## hydroxylated α-Al2O3(0001), with 15.3 bridging OH per nm², reaction O-H* + TaF5 → O-TaF4* + HF (first ligand exchange), 1.37 nm² cell
r2SCAN+rVV10 results
length of the new Ta-O bond in the product: 1.92 Å